Task: estimate the DFT-r2SCAN result for Ca10CuAg (I4/mmm) (+2.4% biaxial strain in the (110) plane, other dimensions held).
Answer: avg. NN distance rNN 3.486 Å, d_min(Ag–first shell) 3.209 Å and first-shell Ag bond distance (max.) 3.209 Å

Task: estimate the rVV10 result for SnFBr (#12) (under 8 GPa pressure) (remark: doubtful).
Answer: avg. NN distance rNN 2.668 Å, d_min(Sn–first shell) 2.470 Å and first-shell Sn bond distance (max.) 2.470 Å

Task: estimate the DFT-r2SCAN result for Ni6InSb (#187) (lattice fixed to that of Pd6InSb).
Answer: avg. NN distance rNN 2.645 Å and mean bond length between the Ni site and its 12 nearest neighbours 2.819 Å

Q: What does DFT-r2SCAN give for SrCa2SSe2 (#71) ((001) in-plane biaxial strain of -3.6%, no out-of-plane cell relaxation)?
A: The avg. NN distance rNN is 2.879 Å, the d_min(S–first shell) is 2.876 Å and the first-shell S bond distance (max.) is 2.879 Å.

Task: estimate the DFT-r2SCAN result for PtSi2 (Cmce) (on the lattice of NiSi2).
Answer: avg. NN distance rNN 2.279 Å and mean bond length between the Pt site and its 9 nearest neighbours 2.401 Å

Q: What does DFT-r2SCAN give for CoPdGe4 (#166) ((0001) in-plane biaxial strain of -3%, no out-of-plane cell relaxation)?
A: The avg. NN distance rNN is 2.399 Å, the d_min(Co–first shell) is 2.358 Å and the first-shell Co bond distance (max.) is 2.404 Å.

Q: What does DFT-r2SCAN give for SrLaCu2P2 (#164) (lattice fixed to that of SrLaPt2P2)?
A: The avg. NN distance rNN is 2.674 Å and the mean bond length between the Cu site and its 3 nearest neighbours is 2.411 Å.

Task: estimate the DFT-r2SCAN result for KNa2As (#225) (lattice fixed to that of KNa2Sb).
Answer: avg. NN distance rNN 3.338 Å and mean bond length between the As site and its 8 nearest neighbours 3.338 Å